Simulation summary

interstitial O near the interfaces of the Hf<sub>0.5</sub>Zr<sub>0.5</sub>O<sub>2</sub>/SiO<sub>2</sub> stack on Si(001), 1.5 Å into the amorphous SiO2 from interface 3, the second interface of SiO2 with Hf0.5Zr0.5O2, bonded to 1 O + 1 Si at charge 0, bonded to 2 Si at charge -2 / hybrid DFT (HSE06) (remark: one site in one model; one charge is only metastable; not converged with the cell's size; this method missed its lab check; includes rebonding) / mass-weighted displacement ΔQ between the charge states (-1/-2) 12.8 amu^½ Å
α-Al2O3 (space group R-3c), C on Al's site next to La on Al's site, charge +2, spin 1/2, about C1 symmetry, nucleus: Al with 6 O at 1.84 to 1.97 Å, 3.75 Å from the atom with the most spin / DD-PBE0 on HSE06 geometries (remark: the isotropic part lacks core polarization) / isotropic ²⁷Al hyperfine coupling a 13.7 MHz / axial ²⁷Al hyperfine coupling b (A∥ = a + 2b) 4.80 MHz
one Ta adatom at the A step of Ru(0001), the step with a square microfacet / transition-state theory on PBEsol (remark: the same calculation in r2SCAN+rVV10 missed its lab check on barriers; the prefactor is assumed, and may be tenfold off) / rate per path of descending the step by exchange (25 °C) 2.1e+06 s⁻¹ / rate per path of descending the step by exchange (100 °C) 3.4e+07 s⁻¹ / rate per path of descending the step by exchange (250 °C) 7.9e+08 s⁻¹ / rate per path of descending the step by exchange (400 °C) 4.6e+09 s⁻¹
hydroxylated hexagonal La<sub>2</sub>O<sub>3</sub>(0001) surface at a coverage of 10.0 OH nm⁻², surface O atom (bonded to 3 La, and to Al of the adsorbate; 0.7 Å below the adsorbate-free surface's top heavy atom) beside the adsorbed product of the step O-H* + AlEt3 → O-AlEt2* + C2H6, areal coverage of 0.83 per square nanometer / HSE06 ΔSCF on r2SCAN+rVV10 geometries (remark: its lab check passed, but had no case like this; one of several forms of this termination; the surface is metastable, as it has a lower form; the product may have lower forms; a little less sure, as it converged slowly) / core-level O 1s binding energy (from the vacuum level of the adsorbate-free surface, calibrated to one measured line) 532.69 eV
zincblende GaP, Ga-site vacancy neighboring a H interstitial defect (V<sub>Ga</sub>–H<sub>i</sub>), charge 0, spin 1, about C3v symmetry, nucleus: Ga with 4 P at 2.34 to 2.37 Å, 2.34 Å from the atom with the most spin, mean of 3 alike / r2SCAN on HSE06 geometries / net spin on the atom (in its Voronoi cell) 0.002 electrons
reaction 1/3 Al(CH3)3(g) + 1/3 [CuCl]3(g) → Cu(s) + 1/3 AlCl3(g) + CH3(g) / r2SCAN+rVV10//rev-vdW-DF2 (remark: this method missed its lab check, putting depositions too far uphill) / electronic reaction energy 0.24 eV / reaction free energy with each gas at 1 bar (200 °C) -0.21 eV / reaction free energy with each gas at 1 bar (300 °C) -0.29 eV / reaction free energy with each gas at 1 bar (400 °C) -0.37 eV
pristine Pt(111) surface, reaction F* + SiMe3* → SiMe3F (ligand's removal by a reducing agent's fragment; following SiMe3F → SiMe3* + F*; the grafted Si is bonded to one Pt of the surface), 1.07 nm² surface cell / transition-state theory on rev-vdW-DF2//r2SCAN+rVV10 (remark: not checked against measurements; its electronic state is in doubt) / log10 of the rate constant of crossing the barrier in s⁻¹ (100 °C) 7.6 / log10 of the rate constant of crossing the barrier in s⁻¹ (200 °C) 8.7 / log10 of the rate constant of crossing the barrier in s⁻¹ (300 °C) 9.5 / log10 of the rate constant of crossing the barrier in s⁻¹ (400 °C) 10.0
bare MgO(100), one impact of a neutral 15 eV Ar atom, incident along the normal, aimed at a point 0.1 Å from the highest atom, which is O, on a line that passes 0.09 Å from O at the top and 0.10 Å from Mg 2.1 Å below the top, slab at 0 K, at the moment of the greatest force on the projectile / r2SCAN molecular dynamics (remark: one trajectory, not a mean) / force on the projectile 15.6 eV/Å / distance from the projectile to the nearest O atom 1.80 Å / depth of the projectile (below the host's highest atom, negative above it) -1.48 Å
amorphous 1:1:2 indium-gallium-zinc oxide, O atom (of a hydroxyl; neighbours Ga at 2.07 Å (which has 5 O), In at 2.12 Å (4 O); H at 0.979 Å; 0.98 Å from the defect) at interstitial H (charge +1; as a hydroxyl; nearest metals Ga at 2.5 Å, In at 2.6 Å, In at 2.7 Å, Ga at 2.9 Å and Zn at 3.0 Å), 1 eV broadening applied, energy calibrant: measured ZnO peak / r2SCAN with a full core hole (remark: such values missed their lab check; a learned potential made the glass) / onset of the O K-edge absorption (where the cross-section reaches 0.25 Mb) 532.66 eV / centroid of the O K-edge absorption (over 528 to 548 eV) 539.12 eV / peak energy of the O K-edge absorption (1st of 2 peaks) 536.7 eV / peak energy of the O K-edge absorption (2nd of 2 peaks) 540.6 eV
amorphous SiO_x (x = 1.75) in a supercell of composition Si<sub>40</sub>O<sub>70</sub>, reaction Si-Si + H2 → Si-H + H-Si of one molecule with one Si-Si bond, at one 2.37 Å bond picked for a low transition state and for a low product, with the attacked Si bonded to 3 O and 1 Si, and the leaving Si to 3 O and 1 Si at angles of 107°, 110° and 112° to the bond, in the product / r2SCAN+rVV10 (remark: the glass is a bond-switching model) / distance from the attacked Si to the leaving Si 3.52 Å / distance from the attacked Si to the molecule's attacking H 1.46 Å / distance from the molecule's attacking H to the transferred H 2.20 Å / distance from the leaving Si to the transferred H 1.45 Å
reaction [La(SO<sub>4</sub>)(H<sub>2</sub>O)<sub>8</sub>]⁺ + SO<sub>4</sub>²⁻ = [La(SO<sub>4</sub>)<sub>2</sub>(H<sub>2</sub>O)<sub>7</sub>]⁻ + H<sub>2</sub>O in water, ligand, in any protonation state: sulfate / r2SCAN-D4/SMD//B3LYP-D4 with 12 explicit outer waters (remark: the same calculation in ωB97M-V/SMD missed its lab check; the method's mean absolute error on like measurements is 2.9 log units) / log10 of the binding constant at 25 °C 2.5
Ta (space group No. 229), Ru replacing Ta at a ⟨100⟩ dislocation of edge character, slip vector ⟨100⟩ on (011), line sense along ⟨011⟩, one defect per 9.3 Å of dislocation length / r2SCAN on PBEsol geometries (remark: this method missed its lab check) / binding energy to the dislocation (positive if they attract) 0.73 eV
dissociation CH<sub>2</sub>CO* → CH<sub>2</sub>* + CO* on the Si-terminated RhSi(011) surface (MnP structure, axis setting b < a < c) precovered with 15.2 Si atoms per nm², surface cell area 1.58 nm² / optB88-vdW//rev-vdW-DF2 (remark: the same calculation in rev-vdW-DF2 missed its lab check on clean surfaces' barriers; the clean surface was searched harder than the layer) / energy of the transition state less that on the clean surface, both relative to the gas 0.70 eV
diamond cubic Si (space group Fd-3m), Bi on Si's site next to a vacancy of Si, charge +1, spin 1, about Cs symmetry, nucleus: Bi with 3 Si at 2.74 to 2.77 Å, part of the defect, 3.31 Å from the atom with the most spin / DD-PBE0 on HSE06 geometries (remark: the ground state is unsure) / net spin on the atom (in its Voronoi cell) 0.052 electrons
ZnEt2 adsorbed on GaN(10-10), with one F on each top Ga and one H on each top N, coverage 1.01 × 10¹⁴ cm⁻², molecular state / rev-vdW-DF2//r2SCAN+rVV10 (remark: not checked against measurements) / adsorption energy (negative if bound) -0.64 eV
bare (100) surface of TiN, ordered monolayer of the alkyne C20H38 (R-C≡CH → RCC* + ½ H2, R = octadecyl), grafting density 4.48 molecules/nm², 2 per simulation cell / BEEF-vdW on rev-vdW-DF2 geometries (remark: this kind of calculation missed its lab check; such changes were mostly too negative) / change in work function on coating 0.79 eV